According to DFT (r2SCAN), Ba4Al5 [P63/mmc] has a highest phonon frequency of 295 cm-1, a mean phonon frequency of 143 cm-1, a Debye temperature of the mean phonon frequency of 274 K, a widest phonon gap of 43 cm-1, a zero point energy of 26.6 meV/atom and an isochoric specific heat at 298 K of 0.312 J/(g K). According to r2SCAN + SOC, mobile electrons in RbSb₂(PO₄)(SO₄)₂ [P1̄, no. 2] has a Seebeck coefficient at 900 K (doping 1e+18 per cm³) of -716 μV/K, a Seebeck coefficient at 900 K (doping 1e+19 per cm³) of -518 μV/K, a Seebeck coefficient at 900 K (doping 1e+20 per cm³) of -320 μV/K and a Seebeck coefficient at 900 K (doping 1e+21 per cm³) of -128 μV/K. At the DFT (r2SCAN) level, MgInAlO₄ [P4₁22, no. 91] (remark: signs depend on the cell's orientation) shows a Pockels coefficient (r41) of 0.02 pm/V. According to r2SCAN+rVV10, GeSeS [Pmm2] has a mean on site force constant (Ge) of 227 N/m, a mean on site force constant (Se) of 133 N/m and a mean on site force constant (S) of 136 N/m. According to r2SCAN+U, Sr3Fe2(SeO3)6 [R-3c] (at 300 K) has a lattice thermal conductivity of 2.3 W/(m K), an isotopically pure lattice thermal conductivity of 2.3 W/(m K), a lattice thermal conductivity in 100 nm grains of 1.6 W/(m K), a lattice thermal diffusivity of 1.1 mm²/s, an isochoric heat capacity of 2.10 MJ/(m³ K) and a heat capacity weighted anharmonic linewidth percent of frequency of 2.2. At the DFT (r2SCAN) level, ZnTe₆O₁₃ [R3̄, no. 148] shows a vibrational free energy (50 K) of 60 meV/atom, a vibrational free energy (100 K) of 57 meV/atom, a vibrational free energy (200 K) of 45 meV/atom, a vibrational free energy (298 K) of 25 meV/atom, a vibrational free energy (600 K) of -75 meV/atom and a vibrational free energy (1000 K) of -263 meV/atom. According to r2SCAN + SOC, holes in MgAlO(PO4) [P21/c] (remark: The holes are so heavy that they may hop rather than move in bands, which the calculation assumes) has a Seebeck coefficient at 900 K (doping 1e+18 per cm³) of 842 μV/K, a Seebeck coefficient at 900 K (doping 1e+19 per cm³) of 644 μV/K, a Seebeck coefficient at 900 K (doping 1e+20 per cm³) of 445 μV/K and a Seebeck coefficient at 900 K (doping 1e+21 per cm³) of 248 μV/K. According to HSE06 + SOC, mobile electrons in Cu₂In₂SiS₆ [Cc, no. 9] has a Seebeck coefficient at 900 K (doping 1e+18 per cm³) of -463 μV/K, a Seebeck coefficient at 900 K (doping 1e+19 per cm³) of -270 μV/K and a Seebeck coefficient at 900 K (doping 1e+20 per cm³) of -108 μV/K. According to HSE06 + SOC, suredaite (PbSnS₃) has a undoped Seebeck coefficient with scattering by density of states (900 K) of 198 μV/K. According to HSE06 + SOC, free holes in HgGeSe [Pmn2₁, no. 31] has a highest power factor over relaxation time (300 K) of 14 ×10¹⁰ W/(m K² s), a highest power factor over relaxation time (600 K) of 36 ×10¹⁰ W/(m K² s) and a highest power factor over relaxation time (900 K) of 64 ×10¹⁰ W/(m K² s). At the DFT (r2SCAN) level, InSe₃ [P1, no. 1] (remark: signs depend on the cell's orientation) shows a second-harmonic coefficient (d11) of -50.1 pm/V, a second-harmonic coefficient (d33) of -42.0 pm/V, a second-harmonic coefficient (d32) of -39.1 pm/V, a second-harmonic coefficient (d22) of 32.4 pm/V, a second-harmonic coefficient (d31) of 25.7 pm/V and a second-harmonic coefficient (d23) of 22.8 pm/V. At the r2SCAN+U level, Sr₂FeO₃ [Immm, no. 71] (at 300 K) shows a lattice thermal conductivity (a) of 5.4 W/(m K), a lattice thermal conductivity (b) of 7.9 W/(m K) and a lattice thermal conductivity (c) of 7.0 W/(m K).